DFT results

- orthorhombic Y$_{2}$BaO$_{4}$ (space group Pnma): r2SCAN dimensionless Fröhlich coupling strength for electrons 2.40, electron polaron stabilization energy 159 meV, electron polaron effective mass 1.1 mₑ, average LO phonon energy 64 meV